Calculated properties

crystal; symmetry; method; HSE06 hole complexity factor; smallest principal hole effective mass (HSE06) [mₑ]; HSE06 hole effective mass along the heaviest direction [mₑ]; minimum same-k energy spacing between the topmost valence band and the next near the valence band maximum in HSE06 [eV]; assured hole Fermi surface complexity factor (HSE06); assured hole density-of-states effective mass (HSE06) [mₑ]
RhSbS; P213; HSE; 5.9; 0.40; 0.40; 0.24; 5.9; 1.31
chalcopyrite-type zinc silicon phosphide; -; HSE; 1.1; 0.42; 0.50; 0.07; 1.1; 0.50
In3VO7; Cmcm; HSE; 1.8; 1.15; 2.32; 0.00; 1.8; 2.31
Cd2ZnO3; Imm2; HSE; 1.6; 1.43; 2.01; 0.01; 1.6; 2.32
Ag2CdGeTe3Se; Cm; HSE; 1.0; 0.17; 1.25; 0.07; 1.0; 0.35
Mg2AuTaO6; P21/m; HSE; 1.2; 0.62; 2.96; 0.20; 1.2; 1.31
CuGaSeS; I212121; HSE; 1.1; 0.63; 0.86; 0.03; 1.1; 0.78
MgZn3O4; Cm; HSE; 1.4; 1.52; 4.09; 0.01; 1.4; 2.72
NaGaTe2; I4/mcm; HSE; 4.2; 0.48; 0.74; 0.17; 4.2; 1.42
CdZnSi2P4; I-4; HSE; 1.5; 0.52; 0.62; 0.04; 1.5; 0.76
Ruddlesden-Popper Ba2ZrS4; -; HSE; 3.1; 0.55; 1.60; 0.02; 3.0; 2.03
beryllium diphosphide; C2/c; HSE; 2.0; 0.41; 0.46; 0.03; 2.0; 0.66
gallium(II) sulfide; R-3m; HSE; 3.0; 0.21; 2.36; 1.57; 3.0; 1.09
PZT 50/50; P4mm; HSE; 2.0; 0.49; 1.10; 0.01; 2.0; 0.97
chalcopyrite MgSnAs2; -; HSE; 0.9; 0.41; 0.58; 0.01; 0.9; 0.46
hemusite (Cu6SnMoS8); -; HSE; 2.6; 1.17; 1.17; 0.01; 2.6; 2.21